DFT results

Formula & Symmetry & System & Theory & Cell volume per atom [Å^3/atom] \\
\hline
VMoNi12In2 & I4/mmm & - & PBEsol & 11.8 \\
ordered Rh$_5$Sn$_{0.5}$Ge$_{2.5}$ & Pm & - & r2SCAN & 14.4 \\
TaGe & Immm & - & vdW-DF3-opt1 & 17.1 \\
HfTiRh6 & P4/mmm & +1.2% biaxial strain in the (001) plane & PET-MAD-S 1.6 (machine-learned potential) & 14.7 \\